compound, symmetry, functional, remark, result
AlGa2InP4, "I-42m, tetragonal", HSE06, -, density 3.886 g/cm³; mean distance to the nearest neighbour 2.390 Å; lattice constant a 5.571 Å; lattice constant c 11.16 Å; mean distance from the P site to its 4 nearest neighbours 2.415 Å
Zn4Ni2Mn, "R-3m, rhombohedral", r²SCAN, without LO-TO splitting, highest zone-center phonon frequency 257 cm⁻¹